Simulation summary

## Ge2Sn(10-11) surface (P-3m1), film thickness: 10.5 Å, termination: H
PBE results
work function: 4.2 eV

## rhombohedral graphite (C) (R-3m), sheet, 1 layer
LDA results
remark: doubtful
work function: 4.5 eV
measured: C (graphene): work function 4.5 eV (monolayer, neutral graphene)

## In2Bi (P-6m2), (11-20) surface, 5.4 Å film
PBE results
work function: 3.9 eV

## Ge4H, 2D sheet, Cl substituted for the outermost H atoms
PBE results
work function: 5.9 eV